HBiSe₂O₆ [Cmc2₁, No. 36], 2D form, 3 layers | HSE12 | calculated smallest direct gap: 4.050 eV
Sc₄PSeS₂ [Imma, No. 74] | PBEsol | formation energy: -1.82 eV/atom
TiPtNiZn [I-4m2], Hf substituting for Ti, 1 in 8 | PBEsol | DOS near EF (about ±0.4 eV): 0.645 states/eV per atom
SrCaAu₂In₂ [C2/m, No. 12] | r²SCAN | DOS near EF (about ±0.4 eV): 0.517 states/eV per atom
Pu₂Zn₃Ga [R3̄m, No. 166] | PBEsol | mean atomic volume: 17.8 Å^3/atom
Sc2CoAl8 [P4/mmm], Ti substituting for Sc, 1 in 8 | r²SCAN | substitutional energy: 0.35 eV
Ga₄GeSb₂Te [I4̄2m, No. 121] | HSE06 | calculated maximum bandgap in the neighbourhood of the Fermi energy: 0.864 eV | calculated energy separation between the highest filled and lowest empty states: 0.864 eV
CaRh₆As₄ [P6̄m2, No. 187], arsenic-site phosphorus (P_As) (9-fold site), 1 in 12 | MS0 | DOS near EF (about ±0.4 eV): 0.447 states/eV per atom